Crystal & System & Theory & ¹⁴N isotropic hyperfine coupling constant [MHz] & ¹⁴N anisotropic hyperfine constant b (A∥ = a + 2b) [MHz] & C$_{Q}$(¹⁴N) [MHz] & Electric field gradient asymmetry parameter & Integrated spin magnetization in the atom's Voronoi volume [electrons] & PAW-sphere s spin population of the atom [electrons] \\
\hline
AlN & Ca dopant on an Al site adjacent to a C dopant on a N site (Ca$_{\mathrm{Al}}$–C$_{\mathrm{N}}$), charge -1, spin 1/2, about C3v symmetry, nucleus: N with 4 Al at 1.87 to 1.90 Å, 2.86 Å from the atom with the most spin, mean of 3 alike & hybrid DFT (HSE06) & 8.56 & 2.34 & 0.22 & 0.88 & 0.043 & 0.003 \\